First-principles data

## NbNi2Al3 (space group P4/mmm)
WC results
remark: without LO-TO splitting
maximum zone-center phonon frequency (no LO-TO splitting): 369 cm^-1